Calculated properties

Task: estimate the PET-MAD-S 1.6 (machine-learned potential) result for the Zn_{Ir}[0] defect in Ir2 Zn1 Zr1 (Fm-3m) (32-atom supercell, referenced to the pure elements).
Answer: defect formation energy 0.71 eV

Q: What does r²SCAN give for the (110) surface of Pt3AuZn2 (P4/mmm) (4.0 Å film)?
A: The surface energy is 1.66 J/m².